Simulation summary

With r²SCAN, we obtain for nitrogen at the oxygen position adjacent to a vacancy on the zinc sublattice in InGaZnO4 (space group P2/m) (ordered-cation cell, O site, neighbours 2 Ga + 2 Zn, d_avg = 2.03 Å, M = 0 μB (q = -1), M = 1 μB (q = -2), metastable at q = -1) (remark: one charge is never the lowest (negative U); a lower electronic state was found; such energies were too low in their lab check) a classical (Franck-Condon) emission energy for radiative electron capture at charge -1 of 1.10 eV and an E_opt (vertical), hole photoionization to the valence band from charge -1 of 0.70 eV.
With ωB97M-V//r2SCAN+rVV10, we obtain for the reaction Al(OCH3)* + F* + Si(CH3)3(OCH3)(g) → Al(OCH3)2* + SiF(CH3)3(g) at a top Al atom (originally bonded to 3 N and 3 F) on AlN(0001), with three F for every four top Al atoms (1.33 nm² cell) (remark: not checked against measurements; a state may be metastable; the polar slab has an unscreened field) a ligand uptake energy (negative = exothermic) of -0.65 eV.
With B3LYP-D4/C-PCM, we obtain for HfF3–NHHf(OH)3 in aqueous solution (prior to attack on the bond marked by the dash) a d(Hf–N) for the bond to the leaving group of 2.016 Å.
With HISS, we obtain for interstitial oxygen near the interface between Si2N2O and Si(001) (on the a-Si2N2O side, 4.4 Å from interface 1, bonds to Si: 2 at charge 0, 3 at charge -2) (remark: one site in one model; a metastable level in HSE06; not converged with the cell's size; the same calculation in HSE06 missed its lab check) an E(-1/-2) − E_V, with E_V of Si of 0.60 eV.
With HSE06, we obtain for an O vacancy near the HfO2/Ga-terminated GaAs(001) interface (5.7 Å into the amorphous HfO2 from interface 2, the lower cation-terminated (001) face of GaAs against HfO2, at a site bonded to 3 Hf) (remark: one site in one model; one charge is only metastable; includes a wider rearrangement of the stack; the defect moves or rebonds away from this site; not converged with the cell's size; a lower structure may be missing; this method missed its lab check; includes rebonding) a configuration-coordinate difference ΔQ between the +2 and +1 charge states of 6.0 amu^½ Å.
With r2SCAN+rVV10, we obtain for the etch step (*O)3Si(OH) + H2O(g) + H2O(g) → (*O)2Si(OH)2 + *OH + H2O(g) (H2O breaking the Si-O back bond, with a second H2O as the proton's relay) on amorphous SiO2 with 1.4 free OH per nm² (at the Si that starts bonded to O at 1.62, O at 1.63, O at 1.65 and O at 1.66 Å, whose 1.66 Å bond breaks, 1.45 nm² cell) (remark: one patch of a glass that a learned potential made; one site of one small amorphous model; the surface is metastable, as it has a lower form; so low a frequency is only rough) a lower bound on the wavenumber of the unstable (imaginary) mode at the TS of 189 cm^-1.
With LAK on r2SCAN geometries, we obtain for GaP (F-43m) at a substitutional Si doping level of 7.7×10²⁰ cm⁻³ (Ga-site dopant fraction x = 3.12%) (neutral dopants arranged periodically, fixed undoped r2SCAN cell, without spin-orbit interaction) (remark: not checked against measurements) a doped-to-undoped band velocity ratio at the Fermi surface, corrected for supercell band folding of 0.94, a spectral weight retained by the unfolded band at E_F of 79 %, a projection of the band onto Si atoms at the Fermi surface of 5.7 % and a contribution of the replaced host atom to the band at the Fermi surface before doping of 1.9 %.
With RPBE on r2SCAN geometries, we obtain for iridium diffusion via vacancies in W2C (space group P-31m) (on the W sublattice, in a pair with one W vacancy) (remark: the same calculation in r2SCAN missed its lab check) a diffusion activation energy at constant vacancy concentration of 2.47 eV.